formula  space group  method  energy of formation [eV per atom]
Ba2Fe5Ge4  #2  r2SCAN  -0.23
K3Ce2AcSe6  C2/m  r2SCAN+rVV10  -2.05